First-principles data

We ran MACE-MPA-0+D3(BJ) (machine-learned potential) on monoclinic magnesium hafnium oxide (Mg2HfO4) (space group C2/m) and found that its volume is 12.9 Å³ per atom.

When a sheet of WMo2S6 (+4.5% biaxial strain in its plane) is calculated with TASK, the computed band gap is 0.81 eV.